Calculations on the (110) surface plane of trilead tetraoxide (Pb3O4) (Pbam, #55) (terminated by O over 2 Pb) with DFT-r2SCAN yield a calculated gap at face of 1.35 eV. Calculations on the (101) surface plane of lutetium orthotantalate (LuTaO4) (I41/a, #88) (terminated by O over Lu) with DFT-r2SCAN yield a calculated gap at face of 4.57 eV. Calculations on the B-ditantalum pentoxide (20-1) surface (C2/c, #15) (terminated by O over O (out of 3 O), Ta, O, 2 O (out of 3 O) and Ta) with DFT-r2SCAN yield a calculated gap at face of 3.40 eV. Calculations on the (10-14) surface of MgIn2N2 (R-3m) (ending in In over N) with DFT-r2SCAN yield a calculated gap at face of 0.58 eV. With DFT-r2SCAN, we obtain for the (010) surface of KYb(BH4)4 (C2/c) (ending in 2 H over 2 H, half a plane of H, 2 B and 2 H) a calculated gap at face of 0.45 eV. Calculations on the Sr6YGa(BO3)6 (3-2-12) surface (R-3, #148) (terminated by O over O and 2 O) with DFT-r2SCAN yield a calculated gap at face of 3.51 eV. Calculations on the (100) surface of Ba2YInS5 (Cmc21) (ending in Ba2YInS5 over Ba2YInS5) with r²SCAN+rVV10 yield a calculated gap at face of 1.85 eV. Calculations on the (010) surface of SnP2O3Cl8 (P-1) (ending in Cl over Cl, Cl and Cl) with r²SCAN+rVV10 yield a calculated gap at face of 3.81 eV.